First-principles data

Compound; Space group; Case; Theory; Remark; Result
Rh2Ti2La; No. 139; -; DFT-r2SCAN; -; calculated band gap 0.00 eV
CdClI; No. 11; 2D form, layer count 2; HSE06+D3; -; "mean distance to the nearest neighbour 2.744 Å; height between the outermost atoms 10.50 Å; mean spacing of the layers 6.909 Å"
Mn3Nb2Ge; No. 194; -; PET-OMat-S (machine-learned potential); -; volume 13.8 Å³ per atom
BaCa2LaNi; P4/mmm; neutral La-on-Ba antisite, 30-atom cell, from the pure elements; DFT-PBEsol; -; formation energy 0.47 eV
Al9Cu4Ni2; No. 164; neutral Cu vacancy (next to 8 Al and 3 Cu), 45-atom host supercell; DFT-HSE06; -; density of states within about 0.4 eV of the Fermi level 0.183 states/eV per atom
ZnIr2NbCa; No. 22; -; DFT (LDA); -; density of states within about 0.4 eV of the Fermi level 0.543 states/eV per atom
MoV; -; (001)-oriented film, slab thickness ca. 12 Å, Miller indices {100} in the underlying cubic lattice, W substitution at the outermost Mo positions; DFT-PBEsol; -; density of states within about 0.2 eV of the Fermi level 1.252 states/eV per atom
Pd5Fe (010) surface; No. 65; 11.4-Å-thick slab; DFT-r2SCAN; -; work function 4.86 eV
SrIrZn2; R-3m; (11-20) surface, 10.7 Å film; DFT-HSE06; doubtful: it includes the strain energy of another functional's geometry; surface energy 1.09 J/m²
zinc-blende CdS; No. 216; substitutional Cr on the Cd site, on 1 of 16 sublattice sites; PBEsol+DMFT; -; "largest lasting moment of a d shell in the paramagnet 3.868 μB; largest instantaneous moment of a d shell 3.939 μB"
Sn3Ga12Sb6Te2S; No. 42; -; MACE-MPA-0+D3(BJ) (machine-learned potential); -; volume 28.3 Å³ per atom
Ti5Mn4Cu; P4/mmm; (110) surface, 6.3 Å film; DFT-PBEsol; doubtful; work function 4.51 eV
La3MgBa3Se8; No. 166; neutral La vacancy, 30-atom host supercell; DFT-PBEsol; -; density of states within about 0.4 eV of the Fermi level 0.104 states/eV per atom
CaLaSe2; I41/amd; -; DFT-PBEsol; -; bulk modulus 65 GPa
Co (10-11) surface; No. 191; 9.8-Å-thick slab; TM; -; "density of states within about 0.2 eV of the Fermi level 0.937 states/eV per atom; spin polarisation near the Fermi level -68.59 %; largest spin moment on one atom 1.923 μB"
Mn3Co5Ni2; P4/mmm; Ir substituting for Co (site 3 of 3), 20% Ir; DFT (LDA); not the ground state; "density of states within about 0.4 eV of the Fermi level 1.485 states/eV per atom; spin polarisation near the Fermi level -5.86 %"
Ti5Se4; No. 87; substitutional Nb on the Ti site (7-fold site), on 1 of 15 sublattice sites; r2SCAN+SOC; doubtful: it includes the strain energy of another functional's geometry; substitution energy 0.58 eV
cubic CaSiO3 perovskite; No. 221; substitutional Rh on the Si site, on 1 of 8 sublattice sites; DD-RSH-CAM; -; "calculated gap between filled and empty levels 3.389 eV; net spin moment of the cell 1 μB; largest spin moment on one atom 0.748 μB"
Cu2RuSc8 (110) surface; No. 12; 8.9-Å-thick slab; rev-vdW-DF2; -; density of states within about 0.2 eV of the Fermi level 1.247 states/eV per atom
Mg2Sc2Zr; I4/mmm; (001) surface, 11.0 Å film; DFT-r2SCAN; -; calculated band gap 0.00 eV
Zn5Au6Mg (001) surface; No. 71; 13.1-Å-thick slab; r2SCAN+SOC; -; density of states within about 0.2 eV of the Fermi level 0.267 states/eV per atom
NbRu2RhAl2; P4mm; Ag substituting for Ru (14-fold site), 1 in 8; DFT-r2SCAN; -; substitution energy 1.85 eV
Ac3O4I; No. 123; substitutional Se on the I site, on 1 of 4 sublattice sites; DFT-HSE06; -; "calculated widest gap near the Fermi level 3.422 eV; calculated gap between filled and empty levels 0.000 eV; net spin moment of the cell 1 μB; largest spin moment on one atom 0.767 μB"
In3Hf5; No. 65; neutral Hf vacancy (site 3 of 3), 32-atom host supercell; DFT-r2SCAN; -; density of states within about 0.4 eV of the Fermi level 0.791 states/eV per atom